Calculated properties

r²SCAN run on Sc₂GaP in R-3m (remark: without LO-TO splitting) finished: top zone-centre optical mode = 336 cm⁻¹